Calculated properties

Compound  Case  Method  Remark  Dissociation energy D_0 [eV]
bond cleavage in gaseous SiI$_4$⁻ yielding SiI$_3$⁻ and a neutral I atom  -  ωB97M-V//ωB97X-D3(BJ)  not checked against measurements  1.22
the gas-phase dissociation Ru(EtCp)Et⁻ → RuEt + EtCp⁻  -  ωB97M-V//ωB97X-D3(BJ)  not checked against measurements; a species has a lower, rearranged form  3.00
dissociation of gaseous TiFCl$_2$⁺ into TiFCl and Cl⁺  -  ωB97M-V//ωB97X-D3(BJ)  not checked against measurements  8.30
gas-phase dissociation HfCl3(Me-amd)⁻ → HfCl3 + Me-amd⁻  Me-amd: N,N'-dimethylacetamidinato  ωB97M-V//ωB97X-D3(BJ)  not checked against measurements  4.01
the gas-phase dissociation AsH2Br⁺ → AsH2⁺ + Br  -  ωB97M-V//ωB97X-D3(BJ)  not checked against measurements  2.19
gas-phase dissociation AlH(OSiMe3)⁻ → Al(OSiMe3) + H⁻  -  ωB97M-V//ωB97X-D3(BJ)  not checked against measurements  1.82
gas-phase dissociation SiF3(NHMe)⁻ → SiF3⁻ + NHMe  -  ωB97M-V//ωB97X-D3(BJ)  not checked against measurements; the ion is at best metastable; a dipole-bound anion wouldn't show in this basis  1.47
anion dissociation (CHF$_2$O⁻ → HCOF + F⁻, gas phase)  parent molecule: difluoromethoxy radical  ωB97M-V//ωB97X-D3(BJ)  not checked against measurements  1.49
gas-phase dissociation AlCl3(SMe2)⁺ (in loosely held pieces) → AlCl3⁺ + Me2S  -  ωB97M-V//ωB97X-D3(BJ)  not checked against measurements  3.19
anion dissociation (ReO$_3$H⁻ → ReO$_2$H + O⁻, gas phase)  -  ωB97M-V//ωB97X-D3(BJ)  not checked against measurements; a ground state's spin is unsure  6.83
the gas-phase dissociation BaMe2⁻ → BaMe + CH3⁻  -  ωB97M-V//ωB97X-D3(BJ)  not checked against measurements  2.58
the gas-phase dissociation TiCl(NH2)2⁺ → TiCl(NH2) + NH2⁺  -  ωB97M-V//ωB97X-D3(BJ)  not checked against measurements  7.72
the gas-phase dissociation AsO(OH)⁻ → AsO + OH⁻  -  ωB97M-V//ωB97X-D3(BJ)  not checked against measurements  3.13
the gas-phase dissociation Co(NO)⁺ → Co + NO⁺  -  ωB97M-V//ωB97X-D3(BJ)  not checked against measurements; the double hybrid and the other functionals disagree; spin-contaminated  3.50
anion dissociation (CrO(OH)⁻ → Cr(OH) + O⁻, gas phase)  -  ωB97M-V//ωB97X-D3(BJ)  not checked against measurements; unsure, as CCSD(T) disagrees  4.81
unimolecular decomposition of the isolated, weakly bound BCl$_3$(AsH$_3$)⁻ complex to BCl$_2$(AsH$_3$)⁻ and atomic Cl  -  ωB97M-V//ωB97X-D3(BJ)  not checked against measurements  5.32